First-principles data

crystal	case	theory	remark	result
rearranged form of amorphous InGaZnO4 with OH, after replacing 6.9 OH per nm² by F	removal of one surface atom as InF3(g), 1.16 nm² cell	HSE06//r2SCAN+rVV10	not checked against measurements; an upper bound; one patch of a glass that a learned potential made	energy cost of removal at the easiest site found, with any ligands abstracted from the surface 4.21 eV
manganese impurity at the CSL Σ5 (210)[001] symmetric tilt boundary in fcc rhodium	on a Rh site at a distance of 1.8 Å from the grain boundary plane, 1 solute atom per 0.81 nm² of boundary	DFT (r2SCAN)	this method missed its lab check	energy change on moving the solute from a substitutional site in bulk Rh to the segregation site -0.08 eV
Si	complex formed by a Ge substitutional and H in an interstitial position, charge 0, spin 1/2, about C3v symmetry, nucleus: Si with 4 Si at 2.33 to 2.36 Å, 3.52 Å from the atom with the most spin, mean of 3 alike	hybrid DFT (HSE06)	this charge is never the stable one; probably depends on the cell's size; rough, as it's sensitive to the k-mesh; the isotropic part lacks core polarization	isotropic part of the ²⁹Si hyperfine tensor -9.65 MHz; anisotropic ²⁹Si hyperfine constant b (A∥ = a + 2b) 0.61 MHz
amorphous oxide of In and Ga in the atomic ratio 3:1	O atom (bonded to 2 In and 1 Ga; to 3 In and 1 Ga without the defect; 3.71 Å from the defect) at interstitial H (charge +1; as a hydroxyl; nearest metals In at 2.4 Å, Ga at 2.6 Å, In at 2.7 Å, In at 2.9 Å and Ga at 3.2 Å)	HSE06 on r2SCAN geometries	such values missed their lab check; a learned potential made the glass	NQCC C_Q for ¹⁷O 3.49 MHz
EtCOOH adsorbed on dried amorphous SiO2, with strained, exposed Si and 1.4 free OH per nm²	molecular adsorption, coverage 0.69 nm⁻²	RPBE-D3//r2SCAN+rVV10	the same calculation in r2SCAN+rVV10 missed its lab check; one small patch, and a learned potential made the glass; the surface is metastable, as it has a lower form; at best metastable, as a reacted form is lower in r2SCAN+rVV10	E_slab+ads − E_slab − E_ads,free -1.32 eV
gaseous Mo(dmae)	name: (2-dimethylaminoethoxo)molybdenum	CCSD(T)//ωB97X-D3(BJ)	not checked against measurements; a ground state's spin is unsure	adiabatic electron affinity (rearranged anion) 0.48 eV; vertical photodetachment energy of the anion in its rearranged form 0.95 eV
the aqueous half-reaction [MoO3(OH)]⁻ + H2O + H⁺ + e⁻ ⇌ [MoO(OH)4]⁻	-	ωB97M-V/SMD//B3LYP-D4 with no outer waters	this method missed its lab check; the method's mean absolute error on like measurements is 0.49 V	standard reduction potential vs. SHE -0.05 V
N2H4 on monoclinic HfO2(001) after fluorination to 7.6 bridging F per square nanometre	molecular adsorption, coverage 0.95 nm⁻²	RPBE-D3//r2SCAN+rVV10	not checked against measurements; one of several forms of this termination; the surface is metastable, as it has a lower form	E_slab+ads − E_slab − E_ads,free -1.77 eV